First-principles data

DFT (LDA) predicts that a 2D form of molybdenum disulfide has a mean in-plane Young's modulus of the sheet of 138.3 N/m.
SevenNet-l3i5 (machine-learned potential) predicts that a 2D form of C₂SbV has a mean in-plane Young's modulus of the sheet of 86.01 N/m.